Calculated properties

SiO2 (nitrided) on SiC (4H polytype, polar planes), Si atom (bonded to 1 H at 1.48 Å and 3 C at 1.87 to 1.90 Å; bonded to the added H; 0.7 Å into the 4H-SiC from the interface at the Si face (0001) of 4H-SiC) at an O vacancy with added 2 H (charge 0; 1.3 Å into the amorphous SiO2 from the interface at the Si face (0001) of 4H-SiC) in a stack by r²SCAN ΔSCF on HSE06 geometries (remark: atoms' shifts narrowly missed their lab check; one small model of the interface; the frozen core made Si's shifts 12% too large in test molecules) → change in the same atom's Si 2p binding energy on introducing the defect -0.60 eV